formula; system; functional; result
the gas-phase protolysis Ta(CH3)3Cl2 + HBr → Ta(CH3)3BrCl + HCl; -; ωB97X-D3(BJ); "length of the first reactant's tantalum–chlorine bond undergoing reaction 2.33 Å; Mayer bond order of the reacting Ta-Cl bond in the first reactant 1.11; q_Hirshfeld(Ta) in the first reactant 0.68 e; r(H-Br) for the reacting bond of reactant 2 1.42 Å; Mayer's bond order for the reacting hydrogen-bromine bond in the second-listed reactant 0.99"
pre-reaction complex of the gas-phase protolysis TaCl5 + CH3C(O)OH → Ta(CH3C(O)O)Cl4 + HCl; singlet; ωB97X-D3(BJ); "d(Ta–Cl) for the bond broken by the reaction 2.41 Å; Mayer bond order (MBO) of the Ta–Cl bond cleaved during the reaction 0.88; d(H–O) for the bond broken by the reaction 0.99 Å; Mayer bond order (MBO) of the H–O bond cleaved during the reaction 0.87; distance between the Ta and O atoms that become bonded in the reaction 2.17 Å; MBO(Ta–O) for the bond formed during the reaction 0.45"
the gas-phase protolysis Ta(NH2)3Cl2 + NH3 → Ta(NH2)4Cl + HCl; -; ωB97X-D3(BJ); "length of the first reactant's tantalum–chlorine bond undergoing reaction 2.36 Å; Mayer bond order of the reacting Ta-Cl bond in the first reactant 1.00; q_Hirshfeld(Ta) in the first reactant 0.71 e; r(H-N) for the reacting bond of reactant 2 1.01 Å; Mayer's bond order for the reacting hydrogen-nitrogen bond in the second-listed reactant 1.00"
product complex (PC) for the ligand exchange TaCl5(g) + Ga(CH3)3(g) → Ta(CH3)Cl4(g) + Ga(CH3)2Cl(g); singlet; ωB97X-D3(BJ); "d(Ta–Cl) for the bond broken by the reaction 2.53 Å; Mayer bond order (MBO) of the Ta–Cl bond cleaved during the reaction 0.63; d(Ga–C) for the bond broken by the reaction 3.79 Å; Mayer bond order (MBO) of the Ga–C bond cleaved during the reaction 0.00; distance between the Ta and C atoms that become bonded in the reaction 2.17 Å; MBO(Ta–C) for the bond formed during the reaction 1.11"
the reactant complex of the gas-phase abstraction TaCl5 + GeH3 → TaCl4 + GeH3Cl; doublet; ωB97X-D3(BJ); "d(Ta–Cl) for the bond broken by the reaction 2.34 Å; Mayer bond order (MBO) of the Ta–Cl bond cleaved during the reaction 1.07; distance between the Ge and Cl atoms that become bonded in the reaction 3.13 Å; MBO(Ge–Cl) for the bond formed during the reaction 0.07"